First-principles data

compound & space group & case & method & remark & result \\
\hline
Zr-Ta-Fe compound ZrTa$_2$Fe$_3$ & P4/mmm, #123 & ferromagnetic configuration & r²SCAN & - & density of states within about 0.4 eV of the Fermi energy 0.708 states/eV per atom; spin polarization around the Fermi energy 29.43 %; max. atomic spin moment m$_s$ 1.443 Bohr magnetons \\
Pb3GeS3Se & R3m & - & r²SCAN & - & V/N 25.6 Å³/atom \\
Lu$_2$O$_2$Cl$_5$ & Cmmm, #65 & fixed U$_2$O$_2$Cl$_5$ cell & TASK & - & calculated bandgap 0.00 eV \\
tantalum tin silicide (Ta$_3$SnSi) & Cmmm, #65 & - & vdW-DF-cx & doubtful & density of states within about 0.2 eV of the Fermi energy 0.571 states/eV per atom \\
Fe$_2$Cu$_2$Sr$_3$O$_5$Se$_2$ & I4/mmm, #139 & - & PBEsol+U & - & magnetic moment 0.71 μ_B/atom \\
GaBN$_2$ & P$\bar{6}$m2, #187 & external pressure of 3 GPa & HSE06+D3 & - & V/N 11.9 Å³/atom \\
calcium cobalt gold silicide (CaCoAuSi$_2$) & I$\bar{4}$m2, #119 & - & GGA-PBEsol & - & density of states within about 0.2 eV of the Fermi energy 0.574 states/eV per atom; spin polarization around the Fermi energy -10.19 %; shear modulus (VRH average) 58.75 GPa; polycrystalline Young's modulus (Hill) 150.5 GPa; second-order elastic constant C$_{11}$ 177.8 GPa; second-order elastic constant C$_{12}$ 60.81 GPa \\
Ti3Ni5Al4 & Pmm2 & - & MACE-MPA-0 (machine-learned potential) & doubtful: it relaxed to a cell whose proportions differ from the given one's by over 8% & formation energy -0.44 eV/atom \\
Fe-Mn compound Fe$_7$Mn & Pmmm, #47 & - & GGA-PBEsol & - & magnetic moment 1.95 μ_B/atom \\
SnTl$_2$F$_2$Cl$_4$ & C2/m, #12 & (001)-plane biaxial strain: -2% & r²SCAN+rVV10 & - & V/N 23.7 Å³/atom \\
lead hafnium sulfide (PbHfS$_3$) & R$\bar{3}$, #148 & fixed BaHfS$_3$ cell & vdW-DF2 & - & calculated bandgap 1.37 eV \\
ScPd2Sb & Immm & - & MN15-L & - & density of states within about 0.4 eV of the Fermi energy 0.212 states/eV per atom \\